Calculated properties

OH-terminated α-cristobalite SiO2(101) with 4.9 single Si-OH groups per nm², band of the umbrella of CH3 bonded to Al (3 modes per cell) at the reacting site after the step O-SiMe3* + [AlMe2(OiPr)]2 → O-Al2Me3(OiPr)2* + SiMe4 (earlier: SiMe3(NMe2) binds at O-H and loses NMe2 as HNMe2), 1.6 nm² cell | rev-vdW-DF2 (remark: such values missed their lab check in r2SCAN+rVV10; the product may have lower forms) | harmonic band position averaged over modes with intensities as weights 1180 cm^-1
amorphous Ga-Zn oxide (Ga:Zn = 1:5), Ga atom (bonded to 4 O; 3.76 Å from the defect) at an O vacancy with one H 2.5 Å away (charge -1; as H on metal; the missing O was bonded to 1 Ga and 3 Zn; the metals nearest to the vacant site are Ga at 1.6 Å, Zn at 1.6 Å, Zn at 1.7 Å, Zn at 2.5 Å and Ga at 3.2 Å) | r2SCAN (remark: such values missed their lab check; a learned potential made the glass; metals trap two of the electrons, and in HSE06 such forms are almost never as stable as charge +1) | C_Q(⁷¹Ga) -11.8 MHz | quadrupole asymmetry parameter η 0.76
Ge dangling-bond centre with two Ge and one Si neighbours near the interface of SiO2 and relaxed Si0.25Ge0.75(001), 0.5 Å into the Si0.25Ge0.75 from interface 2, total charge 0, reaction: Ge-H + H2O → Ge-OH + H2 | HSE06 + transition-state theory with a kT/h prefactor (remark: one path at one site in one model; the products have a lower arrangement; not checked against measurements) | log10 of the ZPE-corrected reverse rate constant in s⁻¹ at 125 °C 2.1 | log10 of the ZPE-corrected reverse rate constant in s⁻¹ at 400 °C 6.7
a-InZnO (In:Zn = 1:1), O atom (bonded to 3 In and 1 Zn; to 4 In and 1 Zn without the defect; 3.30 Å from the defect) at an O vacancy (charge 0; the missing O was bonded to 3 In; nearest metals In at 2.0 Å, In at 2.3 Å, In at 2.6 Å, Zn at 3.2 Å and Zn at 3.3 Å) | HSE06 on r2SCAN geometries (remark: such values missed their lab check; a learned potential made the glass; it may ionize in a larger cell) | NQCC C_Q for ¹⁷O -2.53 MHz